Computed values

HISS gives orthorhombic Zn<sub>3</sub>STe<sub>2</sub> [Cmc2<sub>1</sub>, #36] a theoretical energy gap of 2.97 eV.
HSE12s gives SnPb2SSe2 [P-3m1] a theoretical energy gap of 0.36 eV.